First-principles data

scalar-relativistic MP2 run on Re + Pb system (two neutral atoms in free space), lowest-lying state found, measured from the free-atom dissociation limit (remark: not checked against measurements; lacks spin-orbit coupling, which matters here) finished: energy relative to the separated atoms at R = 2.2 Å = 0.542 eV, energy relative to the separated atoms at R = 2.4 Å = -0.813 eV
r2SCAN run on wurtzite AlN [No. 186], iridium replacing aluminum finished: nearest-neighbour Ir–N distance, charge state -4 = 2.14 Å, displacement of Ir from the lattice site in charge state -4 = 0.59 Å
LAK on r2SCAN geometries run on amorphous In-Ga-O with In:Ga = 1:1, O atom (bonded to 1 In and 2 Ga; 2.92 Å from the defect) at an O vacancy (charge +2; the missing O was bonded to 1 In and 2 Ga; nearest metals Ga at 1.9 Å, In at 2.5 Å, Ga at 2.7 Å, In at 3.4 Å and Ga at 3.5 Å) (remark: such values missed their lab check; a learned potential made the glass; includes a lasting rearrangement of the glass) finished: oxygen-17 quadrupolar coupling C_Q = 3.87 MHz
RPBE ΔSCF on r2SCAN+rVV10 geometries run on adsorbate-free W (110) facet, F atom (bonded to Si) of intact adsorbed SiF4, 0.88 nm⁻² coverage (remark: its lab check passed, but had no case like this; partly dissociated, with a bond stretched by over 18%; at best metastable, as a reacted form is lower) finished: fluorine 1s electron binding energy below the Fermi level after calibration against a single experimental peak = 685.65 eV
DD-PBE0 run on interstitial H in amorphous In-Zn oxide (In:Zn = 1:1), 28 sampled sites that can trap electrons, Fermi level at the conduction band minimum (remark: a learned potential made the glass) finished: fraction of sites with stable charge state +1 = 100 %
PBE0-D3(BJ) run on gaseous [Cu(Me-amd)]2, Me-amd: N,N'-dimethylacetamidinato finished: permanent electric dipole moment = 0.01 D, HOMO eigenvalue = -4.90 eV, calculated HOMO–LUMO gap = 4.60 eV, zero-point energy (ZPE) = 698.8 kJ mol⁻¹, standard molar entropy at 298 K = 571 J/(mol K), harmonic ν̃ of the most intense IR band = 1619 cm-1
r2SCAN + a Boltzmann size-effect model run on C11b WSi2, (110) surface orientation, [1-11] transport direction, no grain boundaries, purely diffuse surface scattering (remark: not checked against measurements; its bulk resistivity comes from a calculation that missed its lab check) finished: ρ(295 K) of a square wire, w = h = 5 nm = 113 μΩ cm, ρ(295 K) of a square wire, w = h = 10 nm = 61.0 μΩ cm, ρ(295 K) of a square wire, w = h = 20 nm = 34.8 μΩ cm
r2SCAN run on monoclinic HfO2, molybdenum replacing hafnium, in the q = +2 charge state finished: distance of the molybdenum atom from its nominal lattice position = 0.06 Å
B2GP-PLYP-D3(BJ)//ωB97X-D3(BJ) run on gaseous C2F5COF, name: pentafluoropropionyl fluoride finished: vertical ionization potential = 12.98 eV, AIE = 12.15 eV, EA (adiabatic) = 0.66 eV
r2SCAN with a full core hole run on In-Ga-Zn oxide (amorphous, 10:1:1 metal atomic ratio), O atom (neighbours Ga at 1.88 Å (which has 4 O), In at 2.09 Å (5 O), In at 2.18 Å (5 O), In at 2.58 Å (6 O); 2.48 Å from the defect) at an O vacancy (charge +2; the missing O was bonded to 3 In; nearest metals In at 2.3 Å, In at 2.3 Å, In at 2.5 Å, In at 3.1 Å and In at 3.2 Å), broadened by 1 eV, energy scale aligned to the experimental peak of ZnO (remark: such values missed their lab check; a learned potential made the glass) finished: onset energy of the oxygen K-edge NEXAFS spectrum at the 0.25 Mb level = 531.77 eV, center of gravity of the O K-edge absorption from 528 to 548 eV = 538.45 eV, O K-edge XANES peak energy (peak 1 of 3) = 534.2 eV, O K-edge XAS peak position (peak 2 of 3) = 537.7 eV, O K-edge photoabsorption peak location (no. 3 of 3) = 546.1 eV
B2GP-PLYP-D3(BJ)//ωB97X-D3(BJ) run on the gas-phase ion-pair formation e⁻ + MoO2Cl(NEt2) → MoO2Cl⁻ + NEt2⁺ (rearranged) + e⁻ (remark: not checked against measurements; a ground state's spin is unsure) finished: 0 K thermochemical limit for the reaction = 6.73 eV
r2SCAN on r2SCAN+rVV10 geometries run on clean (001) face of TiSi2 in the C54 structure, intact adsorbed Pt(MeCp)Me3, 0.64 nm⁻² coverage (remark: the thin slab distorts; the surface is metastable, as it has a lower form; partly dissociated, with a bond stretched by over 18%; at best metastable, as a reacted form is lower) finished: WF after adsorption = 3.64 eV